DFT results

SiC (silicon carbide) (space group P-6m2)
functional: MACE-MPA-0 (machine-learned potential)
energy relative to the Cm structure: 634.7 meV/atom

rock-salt germanium carbide (space group Fm-3m)
functional: PET-OMat-S (machine-learned potential)
energy relative to the Cm structure: 510.7 meV/atom